With r²SCAN, we obtain for a nitrogen–silicon divacancy in beta-silicon nitride in P6_3/m, No. 176 (charge -3, on the N site with 3 Si at 1.73 Å, atom: N with 2 Si at 1.61 to 1.62 Å, 1.9 Å from the defect) (remark: the vacancy's electrons may be shared out unevenly) a ground-state partial charge on nitrogen from Bader analysis of -2.21 e and a change in N Bader charge relative to the perfect crystal of 0.10 e.
With rev-vdW-DF2, we obtain for an adlayer of tmeda on Al/Ni-terminated NiAl(110) (0.94 nm² cell, tmeda: tetramethylethylenediamine) (remark: not checked against measurements) a mean adsorption energy (per adsorbate, negative for favorable adsorption) at a surface density of 1.1 nm⁻² of -1.45 eV and a mean adsorption energy (per adsorbate, negative for favorable adsorption) at a surface density of 2.1 nm⁻² of -1.12 eV.
Calculations on a shorted capacitor of wurtzite GaN (0001) between Nb-ended NbN(111) electrodes (8 cation planes thick, rock-salt NbN strained to fit the film, single domain) with r2SCAN+rVV10 (remark: not checked against measurements; an interface reacted; a band edge is near the Fermi level in r2SCAN+rVV10, so carriers may spill into the film) yield a zero-field out-of-plane polarisation of the structure at the film centre, referenced to the layered hexagonal structure of 132.7 μC/cm² and an electric displacement field at the center of the film of 131.4 μC/cm².
With CCSD(T)//ωB97X-D3(BJ), we obtain for the gas-phase dissociation CClBrI2 → CBrI2 + Cl (remark: not checked against measurements) a BDE(0 K) of 2.80 eV.
Calculations on the etch step (*Ge)(*Si)(*SiH)SiF + HF(g) → (*Ge)(*SiH)SiF2 + *SiH (HF breaking the Si-Si back bond; Ge in place of one of the site's Si neighbours) on dimer-reconstructed Si(100)-(2×1) surface with each dimer atom capped by one H (cell area 1.18 nm²) with r2SCAN+rVV10 yield a zero-point correction to the activation barrier from the adsorbed state of -0.12 eV, a ΔZPE of the transition state relative to the separated reactants of -0.05 eV, a zero-point correction to the adsorption energy before reaction of 0.07 eV and a zero-point energy correction to the reaction energy, from separated reactants to product of 0.02 eV.
Calculations on the reaction Ni(N2H4)2* + 2 Cl* → Ni vacancy + NiCl2(N2H4)2(g) at a top Ni atom (originally bonded to 5 Cl) on NiCl2 (10-14) surface (cell area 1.44 nm²) with rev-vdW-DF2//r2SCAN+rVV10 (remark: not checked against measurements; another spin state is close in energy) yield a ΔE_des of the etch product of 2.60 eV.
With scalar-relativistic r2SCAN, we obtain for an isolated neutral Fe–Ni atom pair (lowest-energy electronic solution found) an energy of the HOMO with the atoms 1.2 Å apart of -3.46 eV, an energy of the HOMO with the atoms 1.3 Å apart of -3.91 eV, an energy of the HOMO with the atoms 1.4 Å apart of -3.76 eV, an energy of the HOMO with the atoms 1.5 Å apart of -3.18 eV, an energy of the HOMO with the atoms 1.6 Å apart of -2.93 eV and an energy of the HOMO with the atoms 1.8 Å apart of -2.90 eV.
Calculations on C trapped at a vacancy in Ta in Im-3m (C next to 6 Ta, including the vacancy's formation, C taken from diamond) with r2SCAN+rVV10 on rescaled r2SCAN geometries (remark: not checked against measurements) yield a dissolution energy neglecting zero-point vibrations of 1.50 eV.
With PBEsol (partly with r2SCAN force constants) + T-matrix and Boltzmann transport, we obtain for a boron dopant on an aluminum site in aluminum antimonide (AlSb) in F-43m, No. 216 (zero net charge) (remark: the same calculation in r2SCAN missed its lab check) a critical defect concentration for a 10% drop in κL at 300 K of 1.7e+19 cm^-3 and a critical defect concentration for a 50% drop in κL at 300 K of 3e+20 cm^-3.
Calculations on an O atom (neighbours Ga at 1.96 Å (which has 4 O), In at 2.12 Å (5 O), Zn at 2.16 Å (4 O), In at 2.23 Å (5 O); 2.07 Å from the defect) at an O vacancy holding one H (charge -1; as H on metal; the missing O was bonded to 1 In, 2 Ga and 1 Zn; nearest metals Ga at 1.8 Å, Ga at 2.1 Å, In at 2.3 Å, Zn at 2.4 Å and In at 3.7 Å) in amorphous-phase InGaZnO4 with HSE06 ΔSCF on r2SCAN geometries (remark: not checked against measurements; a learned potential made the glass; metals trap two of the electrons, and in HSE06 such forms are almost never as stable as charge +1; without the cell's charged background, about 0.2 eV higher per unit of positive charge) yield an O 1s binding energy relative to the average for oxygen in the defect-free film of 0.67 eV.
Calculations on a single Rh adatom on the Rh_0.75Mn_0.25 surface alloy on Rh(111) (alloyed in the top layer only) with r2SCAN+rVV10 (remark: not checked against measurements; the program warned about an electronic state; the added element's arrangement is assumed) yield an Ea for hopping along the fast-diffusion direction of 0.413 eV.
Calculations on SiCl2(a) → SiCl(a) + Cl(a) on the Ir(111) facet with harmonic transition-state theory on rev-vdW-DF2 (remark: this method missed its lab check on barriers) yield a log10(kf/s⁻¹) at 200 °C of 10.9, a log10(kf/s⁻¹) at 300 °C of 11.2, a log10(kf/s⁻¹) at 400 °C of 11.5, a log10 kb (s⁻¹ per site, unit coverages) at 300 °C of 8.9 and a reactive sticking coefficient at 300 °C (log10) of 0.0.